We ran DFT (r2SCAN) on interstitial N in HfB2 (P6/mmm) (under 1 bar of N2, if no compound forms) (remark: not checked against measurements) and found that its log10 of the nitrogen solubility (atoms per host atom) at 100 °C is -54.4, its log10 of the nitrogen solubility (atoms per host atom) at 400 °C is -32.0 and its log10 of the nitrogen solubility (atoms per host atom) at 800 °C is -21.6.